{"compound": "La3CuN3", "space_group": "P4/mmm", "method": "r2SCAN+SOC", "ΔEf [eV atom⁻¹]": -1.29}
{"compound": "CdMg2SO2", "space_group": "Cm", "method": "MACE-MPA-0 (machine-learned potential)", "ΔEf [eV atom⁻¹]": -1.76}